Simulation summary

| Crystal | Symmetry | Method | Result | experimental value |
|---|---|---|---|---|
| InPu$_{2}$Br$_{6}$ | #162 | r2SCAN+rVV10 shifted to the HSE06 gap | long-wavelength refractive index 2.50; electronic contribution to the dielectric constant 6.25; real refractive index (589 nm) 2.16; Δn(λ → ∞) 1.216; birefringence at a wavelength of 589 nm 0.221; photon energy hν at the 1 per micron onset of direct absorption 0.63 eV | - |
| Hg$_{2}$CdF$_{6}$ | #136 | r2SCAN shifted to the HSE06 gap | long-wavelength refractive index 1.65; electronic contribution to the dielectric constant 2.72; real refractive index (589 nm) 1.68; Δn(λ → ∞) 0.027; birefringence at a wavelength of 589 nm 0.026; Abbe no. 30 | - |
| W$_{2}$MoTe$_{2}$Se$_{4}$ | #187 | r2SCAN+rVV10 shifted to the HSE06 gap | long-wavelength refractive index 3.59; electronic contribution to the dielectric constant 12.9; real refractive index (589 nm) 4.00; Δn(λ → ∞) 0.777; birefringence at a wavelength of 589 nm 0.829; photon energy hν at the 1 per micron onset of direct absorption 1.64 eV | - |
| CsAgCdF$_{6}$ | #74 | r2SCAN shifted to the HSE06 gap | long-wavelength refractive index 1.64; electronic contribution to the dielectric constant 2.70; real refractive index (589 nm) 1.69; Δn(λ → ∞) 0.242; birefringence at a wavelength of 589 nm 0.288; photon energy hν at the 1 per micron onset of direct absorption 2.88 eV | - |
| C$_{4}$H$_{12}$N$_{2}$NiO$_{6}$S$_{2}$ | #14 | r2SCAN+rVV10 shifted to the HSE06 gap | long-wavelength refractive index 1.60; electronic contribution to the dielectric constant 2.55; real refractive index (589 nm) 1.61; Δn(λ → ∞) 0.017; birefringence at a wavelength of 589 nm 0.017; Abbe no. 84 | - |
| TlMgGaO$_{4}$ | #160 | r2SCAN shifted to the HSE06 gap | long-wavelength refractive index 2.02; electronic contribution to the dielectric constant 4.06; real refractive index (589 nm) 2.10; Δn(λ → ∞) 0.046; birefringence at a wavelength of 589 nm 0.041; photon energy hν at the 1 per micron onset of direct absorption 2.89 eV | - |
| Bi$_{2}$MgSnO$_{6}$ | #14 | r2SCAN shifted to the HSE06 gap + SOC | long-wavelength refractive index 2.38; electronic contribution to the dielectric constant 5.66; real refractive index (589 nm) 2.50; Δn(λ → ∞) 0.062; birefringence at a wavelength of 589 nm 0.070; Abbe no. 14 | - |
| CaTiS3 | P1 | r2SCAN shifted to the HSE06 gap | long-wavelength refractive index 2.66; electronic contribution to the dielectric constant 7.07; real refractive index (589 nm) 3.48; Δn(λ → ∞) 0.414; birefringence at a wavelength of 589 nm 1.631; photon energy hν at the 1 per micron onset of direct absorption 1.85 eV | - |
| AgMnSnS4 | Imma | r2SCAN shifted to the HSE06 gap | long-wavelength refractive index 3.33; electronic contribution to the dielectric constant 11.1; real refractive index (589 nm) 2.78; Δn(λ → ∞) 0.192; birefringence at a wavelength of 589 nm 0.607; photon energy hν at the 1 per micron onset of direct absorption 0.86 eV | - |
| ZnCrP2O7 | P-1 | r2SCAN+U shifted to the HSE06 gap | long-wavelength refractive index 1.69; electronic contribution to the dielectric constant 2.87; real refractive index (589 nm) 1.71; Δn(λ → ∞) 0.038; birefringence at a wavelength of 589 nm 0.038; Abbe no. 56 | - |
| Cs$_{2}$Ni$_{2}$PtSe$_{4}$ | #69 | r2SCAN+rVV10 shifted to the HSE06 gap | long-wavelength refractive index 2.62; electronic contribution to the dielectric constant 6.85; real refractive index (589 nm) 3.28; Δn(λ → ∞) 0.166; birefringence at a wavelength of 589 nm 0.602; photon energy hν at the 1 per micron onset of direct absorption 2.09 eV | - |
| AlCrF6 | R-3 | r2SCAN+U shifted to the HSE06 gap | long-wavelength refractive index 1.48; electronic contribution to the dielectric constant 2.18; real refractive index (589 nm) 1.49; Δn(λ → ∞) 0.002; birefringence at a wavelength of 589 nm 0.003; Abbe no. 76 | - |
| K2MgHf2Se6 | C2/m | r2SCAN+rVV10 shifted to the HSE06 gap | long-wavelength refractive index 2.47; electronic contribution to the dielectric constant 6.12; real refractive index (589 nm) 2.74; Δn(λ → ∞) 0.250; birefringence at a wavelength of 589 nm 0.422; photon energy hν at the 1 per micron onset of direct absorption 2.76 eV | - |
| Cs$_{2}$BiGaBr$_{6}$ | #87 | r2SCAN+rVV10 shifted to the HSE06 gap | long-wavelength refractive index 2.46; electronic contribution to the dielectric constant 6.04; real refractive index (589 nm) 2.99; Δn(λ → ∞) 0.062; birefringence at a wavelength of 589 nm 0.109; photon energy hν at the 1 per micron onset of direct absorption 1.15 eV | - |
| BaTe | #194 | r2SCAN shifted to the HSE06 gap + SOC | long-wavelength refractive index 2.31; electronic contribution to the dielectric constant 5.35; real refractive index (589 nm) 2.52; Δn(λ → ∞) 0.043; birefringence at a wavelength of 589 nm 0.034; photon energy hν at the 1 per micron onset of direct absorption 2.55 eV | BaTe (cubic, Fm-3m): refractive index 2.44 (at 589 nm, 298 K); BaTe (rock-salt, Fm-3m): electronic permittivity 5.66 |
| Ba$_{2}$TbO$_{3}$Cl | #129 | r2SCAN shifted to the HSE06 gap | long-wavelength refractive index 1.87; electronic contribution to the dielectric constant 3.51; real refractive index (589 nm) 1.91; Δn(λ → ∞) 0.031; birefringence at a wavelength of 589 nm 0.033; Abbe no. 41 | - |